{"compound": "VAgAl", "space_group": "P4/nmm, tetragonal", "method": "RPA on RPBE's orbitals, for r2SCAN's lowest face", "RPA surface energy [J/m^2]": 1.48}